DFT results

r²SCAN run on CrNi3Sb4 in P-3m1, #164 finished: density = 8.19 g/cm³, energy above competing phases = 21 meV/atom, cohesive energy = 3.66 eV/atom, states at Fermi level = 0.45 per eV per atom
HSE06 run on TmCuW2O8 in P2/c, #13 finished: density = 8.27 g/cm³, energy above competing phases = 50 meV/atom
r²SCAN+rVV10 run on Mg3CdS4 in Cmmm finished: density = 3.58 g/cm³, energy above competing phases = 28 meV/atom, cohesive energy = 3.83 eV/atom
r²SCAN+rVV10 run on Magnéli phase V5O9 in P-1 finished: density = 4.78 g/cm³, energy above competing phases = -1 meV/atom, cohesive energy = 6.31 eV/atom
r²SCAN run on La2SnTe in C2/c, #15 finished: density = 6.14 g/cm³, energy above competing phases = 4 meV/atom, cohesive energy = 4.77 eV/atom, states at Fermi level = 0.16 per eV per atom
r²SCAN+rVV10 run on ZnInAsSe in Pmn2_1, #31 finished: density = 5.49 g/cm³, energy above competing phases = 32 meV/atom, cohesive energy = 3.09 eV/atom
r²SCAN run on TaMo in Pm-3m finished: density = 13.83 g/cm³, energy above competing phases = -8 meV/atom, cohesive energy = 6.99 eV/atom, states at Fermi level = 0.57 per eV per atom
rev-vdW-DF2 run on ScSeI in Pmmn, #59 finished: density = 4.56 g/cm³, energy above competing phases = -1 meV/atom
r²SCAN+rVV10 run on SbAsSe3 in Pnma, #62 finished: density = 5.46 g/cm³, energy above competing phases = 25 meV/atom, cohesive energy = 2.98 eV/atom
r²SCAN+rVV10 run on Tl2MgSnSe4 in I-42m finished: density = 6.54 g/cm³, energy above competing phases = -6 meV/atom, cohesive energy = 3.33 eV/atom
r²SCAN run on Ti2CrB6 in P6/mmm, #191 finished: density = 4.73 g/cm³, energy above competing phases = 12 meV/atom, cohesive energy = 6.40 eV/atom, states at Fermi level = 0.18 per eV per atom
r²SCAN run on CrZr3(P2O7)4 in P1 finished: density = 2.98 g/cm³, energy above competing phases = 33 meV/atom, cohesive energy = 5.86 eV/atom